Simulation summary

[DFT (PBEsol)] Tm-doped antipolar orthorhombic Pbca ZrO2 with 6.25% Tm on the cation sites and 1.56% charge-compensating O vacancies on the O sites, relaxed lattice parameters and positions (zero stress), one Zr30Tm2O63 SQS, no configurational averaging (remark: not checked against measurements; 4f levels left out): calculated band gap E_g (counting any defect levels) = 3.41 eV
[HSE06 on r2SCAN+rVV10 geometries] bilayer of H-MoSTe (S-Mo-Te from the bottom) in AbA CaC stacking, stacking listed bottom to top, anions in uppercase (remark: not checked against measurements; rough, as the gap is nearly or fully closed): calculated band gap E_g = 0.06 eV